## AlVO2(BO3) (Cc)
r2SCAN+U results
formation energy per atom: -2.79 eV/atom

## SrO2 (P4332)
r2SCAN meta-GGA results
formation energy per atom: -1.72 eV/atom
experiment: SrO2 (I4/mmm): formation enthalpy = -633.4 kJ/mol (298 K)

## NbNF2 (P21/c)
r2SCAN+rVV10 results
formation energy per atom: -2.46 eV/atom

## PtSn3O5 (platinum tin oxide) (P21/c, No. 14)
r2SCAN+rVV10 results
formation energy per atom: -1.65 eV/atom

## TlPb2BiO4 (P4mm)
r2SCAN+rVV10 results
formation energy per atom: -1.18 eV/atom

## Sc3MgPtP5 (P-3m1)
r2SCAN+rVV10 results
formation energy per atom: -1.25 eV/atom

## MnPt2B (Cmcm)
r2SCAN meta-GGA results
formation energy per atom: -0.33 eV/atom

## MoCrAl2Ge2 (molybdenum chromium aluminum germanide) (P3112, No. 151)
r2SCAN meta-GGA results
formation energy per atom: -0.17 eV/atom

## Cr7Ge (P21/m)
r2SCAN meta-GGA results
formation energy per atom: 0.02 eV/atom

## Zn3GeO5 (Pmn21, No. 31)
r2SCAN meta-GGA results
formation energy per atom: -1.70 eV/atom

## intermetallic Mo2MnRu3Al2 (Pn-3m, No. 224)
r2SCAN meta-GGA results
formation energy per atom: -0.31 eV/atom

## Cs2CuGaI6 (cesium copper gallium iodide) (Pm, No. 6)
r2SCAN+rVV10 results
formation energy per atom: -0.97 eV/atom